Calculated properties

| compound | space group | system | measured | theory | result |
|---|---|---|---|---|---|
| spinel Sc2CdS4 | - | at the r²SCAN equilibrium geometry | band gap 2.3 eV (spinel) | DD-RSH-CAM with spin-orbit coupling | calculated Eg^dir 2.44 eV |
| beryllium telluride (BeTe) | F-43m, cubic | - | a = 5.6 Å (zincblende) | optB88-vdW | unit cell dimension a 5.668 Å |
| alpha-AlLiSi2O6 | - | - | - | hybrid DFT (HSE06) | calculated Eg^dir 7.64 eV |
| strontium metagermanate (SrGeO3) | Pm-3m, cubic | - | - | vdW-DF-cx | enthalpy of formation -2.4 eV atom⁻¹ |